Calculated properties

We ran r²SCAN on a Ga atom (bonded to 5 O; 3.81 Å from the defect) at interstitial H (charge -1; as H on metal; nearest metals Ga at 1.6 Å, Ga at 2.2 Å, In at 2.2 Å, Ga at 2.8 Å and Zn at 3.0 Å) in amorphous InGaZnO4 (cooled at 270 K/ps) (remark: not checked against measurements; a learned potential made the glass; usually not the lowest form at this charge; without the cell's charged background, about 0.2 eV higher per unit of positive charge; with the core hole its sign may differ) and found that its Ga 1s binding energy shift in the initial-state approximation, relative to the Ga mean in the pristine film is -0.07 eV and its change in the atom's initial-state Ga 1s binding energy on introducing the defect is -0.11 eV.